optB88-vdW//rev-vdW-DF2 predicts that the CH3NC(CH3)NCH2* fragmentation step giving CH3CNCH2* + CH3N* on a NiSi(111) slab with an Ni/Si mixed termination (remark: the same calculation in rev-vdW-DF2 missed its lab check; the surface itself rearranges) has an activation energy from the adsorbed reactant of 1.16 eV and an E_TS relative to the gas-phase reactant of -2.12 eV. r2SCAN-D4//ωB97X-D3(BJ) gives gaseous Co(acac)2⁺ (quintet, cation of: bis(acetylacetonato)cobalt) a quintet-to-singlet electronic energy change of 0.33 eV. RPBE//rev-vdW-DF2 gives the (100) surface plane of orthorhombic Rh2Si (No. 62) (outer planes as cut: Rh/Rh/Rh/Si at depths of 0.0/0.3/1.0/1.3 Å, axes: 5.5 × 3.9 × 7.4 Å) (remark: not checked against measurements) a work function Φ of 4.1 eV. HSE06 on r2SCAN geometries gives an In atom (bonded to 5 O at 2.05 to 2.59 Å) in amorphous InGaZnO4 of low density (5.53 g/cm³) (defect-free, quenched sample 8) (remark: such values missed their lab check, which had only other elements; a learned potential made the glass; the sign means little, as η is near 1) a QCC C_Q for In-115 of -295 MHz. r2SCAN on r2SCAN+rVV10 geometries predicts that a surface Hf atom (bonded to 6 O and H, and to C of the adsorbate; 0.8 Å below the adsorbate-free surface's top heavy atom) beside intact adsorbed GaEt3 on clean monoclinic HfO2(-111) surface (coverage 0.76 × 10¹⁴ cm⁻²) has a ground-state Bader charge of Hf of 2.64 e and a Q_Bader of Hf (final state, incl. core-hole charge) of 2.73 e. r2SCAN+rVV10 predicts that a free-standing (100) film of 6 cation layers cut from non-polar orthorhombic (Pbcn) Hf0.5Zr0.5O2 (indexed on a 4.9 × 5.7 × 5.2 Å cell, Hf and Zr in alternate planes, at -3% biaxial strain, bare) (remark: not checked against measurements; the film left that phase as it relaxed, and what it became depends on the search) has an average cation Bader charge in cation layer 1 from the surface (averaged over both surfaces) of 2.58 e, an average cation Bader charge in cation layer 2 from the surface (averaged over both surfaces) of 2.65 e and an average cation Bader charge in cation layer 3 from the surface (averaged over both surfaces) of 2.66 e. ωB97M-V//r2SCAN+rVV10 gives the reaction O-H* + HfCl4 → O-HfCl3* + HCl at a full inhibitor layer of butanal (bound by butanal + H* → C4H9O*; 3.0 per nm²) on hydroxylated monoclinic ZrO2(-111), with 4.5 bridging OH per nm² (1.33 nm² cell) (remark: not checked against measurements; other bonds change too) an energy of the separated products relative to the separated reactants of -2.41 eV. ωB97M-V//ωB97X-D3(BJ) gives H atom elimination from TaHCl3 upon gas-phase electron capture to leave the TaCl3⁻ anion (remark: not checked against measurements; a ground state's spin is unsure) a thermodynamic energy threshold E_thr at 0 K of 1.52 eV.